First-principles data

## amorphous InGaZnO<sub>4</sub> generated with a cooling rate of 270 K/ps, Ga atom (bonded to 5 O at 1.88 to 2.02 Å), defect-free, melt-quenched sample 4
HSE06 on r2SCAN geometries results
remark: such values missed their lab check; a learned potential made the glass
nuclear quadrupole coupling constant C_Q of ⁷¹Ga: -17.6 MHz